Calculated properties

DD-RSH-CAM gives the Mn_i defect in zinc-blende ZnS in F-43m (remark: a lower state may be missing; a further charge may be stable; this method missed its lab check) a max. stable charge state q of 2 e and a lowest thermodynamically stable charge state of 0.00 e.
PBEsol on r2SCAN geometries gives Nb impurity in TaC (tantalum(IV) carbide) in Fm-3m (rich limits from the elemental reference phases or the onset of spontaneous vacancy formation, neglecting secondary compound phases) (remark: not checked against measurements) an equilibrium E_a for interstitial diffusion from the ground-state site, Ta-rich of 13.16 eV and an equilibrium E_a for interstitial diffusion from the ground-state site, C-rich of 13.59 eV.
rev-vdW-DF2 predicts that Ni(CH3CH(CH3)NCHCHNC(CH3)CH3) adsorbed on Ni/Si-terminated NiSi(010) (axes b < a < c) has a q_ads (Bader) of -2.05 e, a ΔWF on adsorption, 1.73 nm² per adsorbate of -0.79 eV and a wavenumber of the stiffest harmonic adsorbate mode of 3095 cm⁻¹.
r2SCAN molecular dynamics predicts that the recoil ejection of As from the surface of surface obtained by adding 3.0 Cl atoms per nm² to the bare (110) face of GaAs (kick along the outward normal to the As atom, which has 2 As-Ga and 1 As-As bonds to the surface and lies 0.50 Å below the highest atom, 1.35 nm² cell at 0 K) (remark: not checked against measurements) has a residual outward E_k of escaped As (est., E_recoil = 6.337 eV) of 0.46 eV, a residual outward E_k of escaped As (est., E_recoil = 6.686 eV) of 0.94 eV and a residual outward E_k of escaped As (est., E_recoil = 7.443 eV) of 1.84 eV.
DD-PBE0 on HSE06 geometries gives the Ta_i defect in α-aluminium oxide in R-3c (charge +1, spin 1, about S6 symmetry, nucleus: Al with 6 O at 1.83 to 1.98 Å, 3.69 Å from the atom with the most spin, mean of 6 alike) a Voronoi spin population of the atom of 0.003 electrons.
PBEsol on HSE06 geometries predicts that the Lu_Hf defect in baddeleyite-type hafnium dioxide (charge +1, spin 1, about C1 symmetry, nucleus: Lu with 7 O at 2.15 to 2.35 Å, part of the defect, 2.35 Å from the atom with the most spin) (remark: a lower, rearranged state exists) has a Voronoi spin population of the atom of 0.032 electrons.
rev-vdW-DF2 on r2SCAN+rVV10 geometries predicts that single Nb atom on freestanding 1H-MoTe2 monolayer with one Te vacancy in the top Te layer (remark: not checked against measurements; the top is a crossing of two electronic states; from below, a trap on the path costs more to leave; assumes that the spin changes freely; leaving the opening costs more) has a through-sheet diffusion barrier from above, starting at the landing site of 4.33 eV and a through-layer migration barrier for an atom landing on the lower face, relative to its landing site of 0.31 eV.
r2SCAN+rVV10 predicts that the Be_Pb defect in rock-salt lead sulphide has a Q_Bader(Be), q = 0 of 1.67 e.
hybrid DFT (HSE06) predicts that substrate-free 1L 1T-PtSe2 containing an intralayer Fe interstitial (remark: the spin is unsure; such sites, shapes and spins missed their lab check) has a net spin polarization N_↑ − N_↓ in the 0 charge state of 6 Bohr magnetons.
RPBE//rev-vdW-DF2 gives the reaction AlHI* → AlH* + I* on Al-terminated D023-ZrAl3(110) an activation energy (E_a) relative to the adsorbed reactant state of 0.12 eV.
r2SCAN-D4/SMD//B3LYP-D4 with no outer waters and a literature proton hydration energy predicts that the aqueous-phase complexation reaction Pt(OH)4(H2O)2 + NO3⁻ + H⁺ ⇌ Pt(NO3)(OH)3(H2O)2 + H2O (ligand, in any protonation state: nitrate) (remark: not checked against measurements, and ωB97M-V/SMD's mean absolute error on binding constants is 9.3 log units) has a log K at 25 °C of 5.5.
RPBE gives Al_4 cluster on TiN(111) with F at 100% of the next-layer N sites (unreacted with the surface) (remark: the same calculation in r2SCAN+rVV10 missed its lab check; rests on an intact structure that is metastable against reacting with the surface; an idealized termination) a heaped or upright minus flat-lying energy difference of -0.06 eV.